Pb6Sn6S8TeSe3 (space group Cm) by HISS+SOC (remark: doubtful: it includes the strain energy of another functional's geometry) => energy of mixing from Pb3Sn3S4Se2 and Pb3Sn3S4Te2 in the P3m1 structure 3.032 meV/atom